Simulation summary

Q: What does PET-OMat-S (machine-learned potential) give for InB₃SbAs₃ in P1?
A: The formation enthalpy is 0.27 eV atom⁻¹.

Task: estimate the LDA result for WTlCl₆ in F4̄3m.
Answer: formation enthalpy -1.09 eV atom⁻¹

Task: estimate the LDA result for Sn₃ZnO₄ in Amm2 (remark: doubtful: it includes the strain energy of another functional's geometry).
Answer: formation enthalpy -1.45 eV atom⁻¹

Task: estimate the r²SCAN result for Hg₃SnTe₃S in Cm.
Answer: formation enthalpy -0.13 eV atom⁻¹

Task: estimate the LDA result for CoAu5 in P4/mmm (remark: doubtful: it includes the strain energy of another functional's geometry).
Answer: formation enthalpy 0.11 eV atom⁻¹

Q: What does SCAN+rVV10 give for Sr₂NiH₄ in I4/mmm?
A: The formation enthalpy is -0.46 eV atom⁻¹.

Task: estimate the OFR2 result for SrLaVO₄ in Cmmm (remark: doubtful: it includes the strain energy of another functional's geometry).
Answer: formation enthalpy -3.06 eV atom⁻¹

Q: What does r2SCAN+SOC give for ZrHf₂S in Cmcm?
A: The formation enthalpy is -0.85 eV atom⁻¹.

Q: What does SevenNet-l3i5 (machine-learned potential) give for Rb₃NbO₄ in I4̄2m?
A: The formation enthalpy is -2.11 eV atom⁻¹.

Q: What does PBEsol give for Na₄ZnBi₂ in R3̄m?
A: The formation enthalpy is -0.25 eV atom⁻¹.

Task: estimate the HSE06 result for YNi₃Si₂ in P6/mmm.
Answer: formation enthalpy -0.74 eV atom⁻¹

Task: estimate the MACE-MPA-0 (machine-learned potential) result for Ca₂RuAsO₆ in C2/m.
Answer: formation enthalpy -1.99 eV atom⁻¹

Task: estimate the r²SCAN result for Ta₃MoC₄ in Pm3̄m.
Answer: formation enthalpy -0.51 eV atom⁻¹

Task: estimate the PBEsol result for YRh₃B₂ in P6/mmm.
Answer: formation enthalpy -0.75 eV atom⁻¹

Task: estimate the HSE06 result for HfW₃C₂N₂ in R3̄m.
Answer: formation enthalpy -0.04 eV atom⁻¹

Q: What does LDA give for Ta₃NbW₂Cu₂ in Pmm2 (remark: doubtful: it includes the strain energy of another functional's geometry)?
A: The formation enthalpy is 0.06 eV atom⁻¹.

Q: What does r²SCAN give for Zn6SSe2Te3 in Aem2?
A: The formation enthalpy is -0.69 eV atom⁻¹.

Q: What does RPA@r2SCAN give for NbRhAuZn in I4̄m2 (remark: doubtful: it includes the strain energy of another functional's geometry)?
A: The formation enthalpy is -0.25 eV atom⁻¹.

Q: What does r²SCAN give for VCr2 in P21/m?
A: The formation enthalpy is 0.13 eV atom⁻¹.

Q: What does MS-B86bl give for Li₂NbF₆ in P312?
A: The formation enthalpy is -2.77 eV atom⁻¹.

Q: What does HSE06 give for LiAgInTaTe₄ in P222 (remark: doubtful: it includes the strain energy of another functional's geometry)?
A: The formation enthalpy is -0.29 eV atom⁻¹.

As measured, AgTlTe2 (phase not stated) has a formation enthalpy of -71.5 kJ/mol (298 K, EMF).
Q: What does HSE06 give for chalcopyrite AgTlTe₂?
A: The formation enthalpy is -0.21 eV atom⁻¹.

Q: What does PBEsol give for Ni₁₃CoIr₂ in P4/mmm?
A: The formation enthalpy is 0.12 eV atom⁻¹.

Task: estimate the MS0 result for TaRu₃O₈ in R3̄ (remark: doubtful: it includes the strain energy of another functional's geometry).
Answer: formation enthalpy -1.48 eV atom⁻¹